Simulation summary

We ran transition-state theory on rev-vdW-DF2//r2SCAN+rVV10 on the reaction C2H3O2* + NH3 → AcOH + NH2* at a full inhibitor layer of acetic acid (bound by AcOH + OH* → C2H3O2* + H2O; 0.7 per nm²) on methylated amorphous SiO2 (a model of SiOCH), with 2.8 Si-CH3 and 1.4 OH per nm² (1.45 nm² cell, gas at 10 Pa) (remark: r2SCAN+rVV10 missed its lab check on layers' densities and losses; one patch of a glass that a learned potential made; the slab may have a lower form) and found that its common logarithm of the net per-site reaction rate in s⁻¹ at 150 °C, competition from other reactions ignored is -3.1, its common logarithm of the net per-site reaction rate in s⁻¹ at 250 °C, competition from other reactions ignored is -2.5, its common logarithm of the net per-site reaction rate in s⁻¹ at 350 °C, competition from other reactions ignored is -2.0 and its common logarithm of the net per-site reaction rate in s⁻¹ at 450 °C, competition from other reactions ignored is -1.7.
We ran HSE06 on r2SCAN geometries on an In atom (with a share of the trapped electrons; neighbours O at 2.04, 2.12 and 2.17 Å; nearest metal In at 2.77 Å; 2.07 Å from the defect) at an O vacancy (charge 0; the missing O was bonded to 2 In and 1 Zn; nearest metals In at 2.1 Å, In at 2.2 Å, Zn at 2.5 Å, Zn at 2.8 Å and Zn at 3.6 Å) in InGaZnO4 (amorphous, low density, 4.75 g/cm³) (remark: such values missed their lab check, which had only other elements; a learned potential made the glass) and found that its quadrupole coupling constant C_Q of ¹¹⁵In is -325 MHz and its electric-field-gradient (EFG) asymmetry η is 0.20.
We ran r2SCAN on r2SCAN+rVV10 geometries on a surface Ru atom (bonded to 9 Ru, and to 2 C of the adsorbate; 1.2 Å below the adsorbate-free surface's top heavy atom) beside the adsorbed product of the step RuCp2 → C10H9Ru* + H* (RuCp2 dissociates at a C-H bond of a ring) on Ru(0001) surface with a 1/4 ML p(2×2) oxygen adlayer in hcp hollow sites (coverage 0.99 per nm²) (remark: the product may have lower forms) and found that its net Bader charge of the ruthenium atom in the ground state is 0.09 e and its Bader charge of Ru with the core hole (hole charge included) is -0.20 e.